Calculated properties

amorphous InGaZnO4 (cooled at 3 K/ps), O atom (bonded to 2 Ga and 1 Zn; 2.28 Å from the defect) at an O vacancy holding one H (charge -1; as H on metal; the missing O was bonded to 2 Ga and 1 Zn; nearest metals Zn at 1.4 Å, Ga at 1.4 Å, Ga at 2.0 Å, Zn at 3.4 Å and Zn at 3.7 Å); r2SCAN meta-GGA (remark: such values missed their lab check; a learned potential made the glass; it may ionize in a larger cell; metals trap two of the electrons, and in HSE06 such forms are almost never as stable as charge +1); ¹⁷O QCC (C_Q): -6.37 MHz; η (EFG): 0.78